## tetragonal AgCuCdSiS₄ [I-4, no. 82], vanadium replacing Cu
r2SCAN with HSE06 band edges results
full width at half maximum of the emission band at 300 K for electron capture at charge +2: 0.34 eV

## orthorhombic Y2W3O12 [Pbcn], interstitial O
r2SCAN with HSE06 band edges results
emission linewidth at 300 K for hole capture by the -1 charge state: 0.89 eV